Q: What does DFT-PBEsol give for Sc4Au3Sn(10-10) (space group #166) (4.2-Å-thick slab)?
A: The surface energy σ is 1.3 J/m².

Q: What does DFT-PBEsol give for HfNb2Si2(100) (space group #127) (13.6-Å-thick slab)?
A: The surface energy σ is 2.9 J/m².

Task: estimate the hybrid DFT (HSE06) result for the (001) surface of ScGe2 (space group Cmcm) (7.6 Å film) (remark: doubtful: it includes the strain energy of another functional's geometry).
Answer: surface energy σ 1.2 J/m²

Task: estimate the PET-OMat-S (machine-learned potential) result for Ni8Cu(110) (space group #139) (20.8-Å-thick slab).
Answer: surface energy σ 2.5 J/m²

Task: estimate the DFT (r2SCAN) result for the (100) surface of MgPt2In (space group I4/mmm) (10.4 Å film).
Answer: surface energy σ 1.3 J/m²

Q: What does DFT (r2SCAN) give for TiNi2Cu(001) (space group #59) (4.4-Å-thick slab)?
A: The surface energy σ is 2.2 J/m².

Q: What does DFT-PBEsol give for LaZnPS(11-20) (space group #166) (10.8-Å-thick slab)?
A: The surface energy σ is 0.5 J/m².

Q: What does MACE-MPA-0 (machine-learned potential) give for RbNaPb2As2(11-20) (space group #156) (6.4-Å-thick slab)?
A: The surface energy σ is 0.3 J/m².

Q: What does rigid-ion Morse (force field) give for ilmenite-type ZnSnO3(11-20) (8.0-Å-thick slab)?
A: The surface energy σ is 1.8 J/m².

Task: estimate the DFT (r2SCAN) result for Ga4SiO8(001) (space group #12) (7.5-Å-thick slab).
Answer: surface energy σ 1.5 J/m²

Task: estimate the DFT-PBEsol result for Mg8Au3Sn2(110) (space group #65) (7.6-Å-thick slab).
Answer: surface energy σ 0.7 J/m²

Q: What does BEEF-vdW give for BaScAuTe3(110) (space group #63) (4.2-Å-thick slab) (remark: doubtful: it includes the strain energy of another functional's geometry)?
A: The surface energy σ is 0.5 J/m².

Task: estimate the HSEsol result for BeCd3S4(100) (space group #121) (14.0-Å-thick slab) (remark: doubtful: it includes the strain energy of another functional's geometry).
Answer: surface energy σ 1.2 J/m²

Q: What does TM give for NbPdGa(110) (space group #107) (10.2-Å-thick slab) (remark: doubtful: it includes the strain energy of another functional's geometry)?
A: The surface energy σ is 2.2 J/m².

Task: estimate the WC result for Ir(0001) (space group #194) (4.4-Å-thick slab) (remark: doubtful: it includes the strain energy of another functional's geometry).
Answer: surface energy σ 2.6 J/m²

Q: What does hybrid DFT (HSE06) give for the (10-11) surface of SrAg2Te2 (space group P-3m1) (10.6 Å film)?
A: The surface energy σ is 0.2 J/m².